First-principles data

- methylated a-SiO2 (SiOCH model) with 2.8 Si-CH3 and 1.4 OH per nm², reaction Ru(tmm)(CO)3 → Ru(tmm)(CO)2* + CO (Ru(tmm)(CO)3 = tricarbonyl(trimethylenemethane)ruthenium) at a full inhibitor layer of butyl(dimethylamino)dimethylsilane (bound by SiMe2(nBu)(NMe2) + H* → SiC6H15* + C2H7N; 0.7 per nm²), 1.45 nm² supercell, gas pressure 10 Pa: transition-state theory on HSE06-D3(BJ)//r2SCAN+rVV10 (remark: not checked against measurements; from a constrained structure, not a true saddle; one patch of a glass that a learned potential made; the slab may have a lower form; with estimated vibrations) Arrhenius parameter E_a for the rate constant from the adsorbed state at 250 °C 1.96 eV, common logarithm of the forward reaction rate coefficient (per second, from the adsorbed state) at 250 °C -5.8, lg(k_rev/s⁻¹), T = 250 °C 12.6, base-10 logarithm of the reactive sticking coefficient, 250 °C -18.7
- OH- and NH-terminated β-Si3N4(0001) (6.0 OH/nm², 6.0 NH/nm²), reaction O-H* + MoCl5 → O-MoCl4* + HCl at a full inhibitor layer of (dimethylamino)trimethylsilane (bound by SiMe3(NMe2) + H* → SiC3H9* + C2H7N; 2.0 per nm²), 1.50 nm² supercell, gas pressure 10 Pa: transition-state theory on optB88-vdW//r2SCAN+rVV10 (remark: not checked against measurements; from a constrained structure, not a true saddle; the slab has a lower form; with estimated vibrations) Arrhenius parameter E_a for the rate constant from the adsorbed state at 400 °C 1.84 eV, common logarithm of the forward reaction rate coefficient (per second, from the adsorbed state) at 400 °C -1.6, base-10 logarithm of the reactive sticking coefficient, 400 °C -14.8
- clean (100)-oriented TiN surface, reaction Ru(EtCp)2 → C14H17Ru* + H* (by C-H scission, on the surface's metal atoms; Ru(EtCp)2 = bis(ethylcyclopentadienyl)ruthenium) at a full inhibitor layer of CF3COOH (bound by CF3COOH → C2O2F3* + ½ H2; 5.6 per nm²), 1.78 nm² supercell, gas pressure 10 Pa: transition-state theory on rev-vdW-DF2//r2SCAN+rVV10 (remark: not checked against measurements; from a constrained structure, not a true saddle; with estimated vibrations) Arrhenius parameter E_a for the rate constant from the adsorbed state at 250 °C 4.30 eV, common logarithm of the forward reaction rate coefficient (per second, from the adsorbed state) at 250 °C -27.9, base-10 logarithm of the reactive sticking coefficient, 250 °C -40.5
- Ru(0001) (clean surface), reaction Ru(tmm)(CO)3 → Ru(tmm)(CO)2* + CO* (Ru(tmm)(CO)3 = tricarbonyl(trimethylenemethane)ruthenium) at a full inhibitor layer of aniline (bound by aniline → C6H6N* + ½ H2; 1.9 per nm²), less one molecule per cell,, 1.57 nm² supercell, gas pressure 10 Pa: transition-state theory on rev-vdW-DF2//r2SCAN+rVV10 (remark: not checked against measurements; with estimated vibrations) Arrhenius parameter E_a for the rate constant from the adsorbed state at 250 °C 0.10 eV, common logarithm of the forward reaction rate coefficient (per second, from the adsorbed state) at 250 °C 12.1, lg(k_rev/s⁻¹), T = 250 °C 10.3, log10(r_fwd / s⁻¹) per site at 250 °C, reverse reaction neglected 4.2
- Cu(111) (clean surface), reaction Hf(NMe2)4 → C8H23HfN4* + H* (by C-H scission; Hf(NMe2)4 = tetrakis(dimethylamido)hafnium) at a full inhibitor layer of (dimethylamino)dimethyl(octyl)silane (bound by SiMe2(nOct)(NMe2) → SiC12H28N* + ½ H2; 1.3 per nm²), less one molecule per cell,, 1.48 nm² supercell, gas pressure 10 Pa: transition-state theory on rev-vdW-DF2//r2SCAN+rVV10 (remark: not checked against measurements; with estimated vibrations) Arrhenius parameter E_a for the rate constant from the adsorbed state at 250 °C 0.76 eV, common logarithm of the forward reaction rate coefficient (per second, from the adsorbed state) at 250 °C 5.8, lg(k_rev/s⁻¹), T = 250 °C 11.1, base-10 logarithm of the reactive sticking coefficient, 250 °C -6.0
- wz-CoO(0001) with 5.7 bridging OH nm⁻², as a model of the native oxide on cobalt, reaction Ru(EtCp)2 → C14H17Ru* + H* (by C-H scission, and then H2O leaves to the gas; Ru(EtCp)2 = bis(ethylcyclopentadienyl)ruthenium) at a full inhibitor layer of acetylacetone (enol) (bound by Hacac + OH* → C5H7O2* + H2O; 2.8 per nm²), 1.40 nm² supercell, gas pressure 10 Pa: transition-state theory on rev-vdW-DF2//r2SCAN+rVV10 (remark: not checked against measurements; from a constrained structure, not a true saddle; other bonds change too; the highest top is that of the by-product's leaving; the true top may be higher; this method nearly closes the oxide's gap; with estimated vibrations) Arrhenius parameter E_a for the rate constant from the adsorbed state at 250 °C 2.91 eV, common logarithm of the forward reaction rate coefficient (per second, from the adsorbed state) at 250 °C -14.9, base-10 logarithm of the reactive sticking coefficient, 250 °C -27.6
- Mo(110) (clean surface), reaction Si(NCO)4 → Si(NCO)3* + NCO*, 1.12 nm² supercell, gas pressure 10 Pa: transition-state theory on optB88-vdW//r2SCAN+rVV10 (remark: r2SCAN+rVV10 missed its lab check on sticking probabilities) Arrhenius parameter E_a for the rate constant from the adsorbed state at 250 °C 0.94 eV, common logarithm of the forward reaction rate coefficient (per second, from the adsorbed state) at 250 °C 4.5, lg(k_rev/s⁻¹), T = 250 °C 5.5, log10(r_fwd / s⁻¹) per site at 250 °C, reverse reaction neglected 4.0
- hydroxylated (0001) surface of wurtzite ZnO with 5.6 bridging OH groups per nm², reaction MoO2Cl2 → MoO2Cl* + Cl*, 1.08 nm² supercell, gas pressure 10 Pa: transition-state theory on ωB97M-V//r2SCAN+rVV10 (remark: r2SCAN+rVV10 missed its lab check on sticking probabilities; a higher saddle may lie on the way; a lower path may exist; includes a rearrangement of the surface; other bonds change too; the polar slab has an unscreened field) Arrhenius parameter E_a for the rate constant from the adsorbed state at 250 °C 0.21 eV, common logarithm of the forward reaction rate coefficient (per second, from the adsorbed state) at 250 °C 10.7, log10(r_fwd / s⁻¹) per site at 250 °C, reverse reaction neglected 4.2
- W(110) (clean surface), reaction HfCp(OMe)3 → C8H13HfO3* + H* (by C-H scission; HfCp(OMe)3 = (cyclopentadienyl)trimethoxohafnium) at a full inhibitor layer of acetylacetone (enol) (bound by Hacac → C5H7O2* + ½ H2; 2.7 per nm²), 1.48 nm² supercell, gas pressure 10 Pa: transition-state theory on rev-vdW-DF2//r2SCAN+rVV10 (remark: not checked against measurements; with estimated vibrations) Arrhenius parameter E_a for the rate constant from the adsorbed state at 250 °C 1.20 eV, common logarithm of the forward reaction rate coefficient (per second, from the adsorbed state) at 250 °C -4.5, lg(k_rev/s⁻¹), T = 250 °C 7.7, base-10 logarithm of the reactive sticking coefficient, 250 °C -18.7
- amorphous WO3 with 4.1 OH per nm² (a model of tungsten's native oxide), reaction O-H* + MoO2Cl2 → O-MoO2Cl* + HCl at a full inhibitor layer of acetic acid (bound by AcOH + OH* → C2H3O2* + H2O; 3.4 per nm²), 1.46 nm² cell, gas at 10 Pa: transition-state theory on ωB97M-V//r2SCAN+rVV10 (remark: not checked against measurements; an unconfirmed saddle; one patch of a glass that a learned potential made; with estimated vibrations) Arrhenius parameter E_a for the rate constant from the adsorbed state at 400 °C 1.40 eV, common logarithm of the forward reaction rate coefficient (per second, from the adsorbed state) at 400 °C 2.8, lg(k_rev/s⁻¹), T = 400 °C 7.7, base-10 logarithm of the reactive sticking coefficient, 400 °C -8.7
- a-HfO2 (6.7 OH/nm²), reaction O-H* + HfI4 → O-HfI3* + HI, 1.19 nm² supercell, gas pressure 10 Pa: transition-state theory on r2SCAN+rVV10 (remark: this method missed its lab check on sticking probabilities; one patch of a glass that a learned potential made; with estimated vibrations) Arrhenius parameter E_a for the rate constant from the adsorbed state at 250 °C 0.65 eV, log₁₀ of the Arrhenius prefactor for the surface reaction starting from the adsorbed state, in s⁻¹, at 250 °C 12.4, common logarithm of the forward reaction rate coefficient (per second, from the adsorbed state) at 250 °C 6.2, lg(k_rev/s⁻¹), T = 250 °C 10.1, base-10 logarithm of the reactive sticking coefficient, 250 °C 0.0
- amorphous Al2O3 with 7.2 OH per nm², carrying the product of O-H* + Mo(NMe2)4 → O-Mo(NMe2)3* + HNMe2, reaction Mo(NMe2)3* + H2 → MoH(NMe2)2* + HNMe2, 1.11 nm² cell, gas at 10 Pa: transition-state theory on ωB97M-V//r2SCAN+rVV10 (remark: not checked against measurements; a spin crossing wasn't calculated; a structure isn't fully relaxed; its electronic state is in doubt; one patch of a glass that a learned potential made; the path was followed in a higher electronic state; the precursor's own reaction is doubtful; the slab has a lower form) Arrhenius parameter E_a for the rate constant from the adsorbed state at 250 °C 0.92 eV, common logarithm of the forward reaction rate coefficient (per second, from the adsorbed state) at 250 °C 2.7
- H–Si(110) (every top-layer Si singly H-terminated), reaction Si-H* + PCl3 → Si-Cl* + PHCl2, 1.25 nm² supercell, gas pressure 10 Pa: transition-state theory on HSE06-D3(BJ)//r2SCAN+rVV10 (remark: r2SCAN+rVV10 missed its lab check on sticking probabilities) Arrhenius parameter E_a for the rate constant from the adsorbed state at 250 °C 1.85 eV, common logarithm of the forward reaction rate coefficient (per second, from the adsorbed state) at 250 °C -5.8, lg(k_rev/s⁻¹), T = 250 °C -11.6, base-10 logarithm of the reactive sticking coefficient, 250 °C -18.7